r²SCAN on r²SCAN+rVV10 geometries gives a Br atom (in Br2Hf; bonded to Hf; one of 2 alike) of the adsorbed product of the step O-H* + O-HfBr3* → (O)2HfBr2* + HBr (earlier: HfBr4 binds at O-H and loses Br as HBr) on amorphous SiO2 with 4.1 OH per nm² (coverage 0.69 per nm²) (remark: one small patch, and a learned potential made the glass; the surface is metastable, as it has a lower form; the product may have lower forms) a net Bader charge of the bromine atom in the ground state of -0.58 e, a final-state partial charge on Br from Bader analysis, including the charge of the core hole of 0.15 e, an increase in the adsorbate's Bader electron population with the core hole (an overestimate of the charge transfer) of 0.17 and an initial-state ΔBE(Br 3d5/2) range across like atoms (max − min) of 0.15 eV.
r²SCAN on r²SCAN+rVV10 geometries gives a Br atom (bonded to Sn; accepting an H bond from O; one of 4 alike) of intact adsorbed SnBr4 on α-Al2O3 (0001) (hydroxylated, bridging OH: 15.3 nm⁻²) (coverage 0.73 per nm²) (remark: a bond of the surface opens; less sure, as electrons probably drifted into a level that the hole pulls down) a final-state partial charge on Br from Bader analysis, including the charge of the core hole of 0.12 e and an increase in the adsorbate's Bader electron population with the core hole (an overestimate of the charge transfer) of 0.18.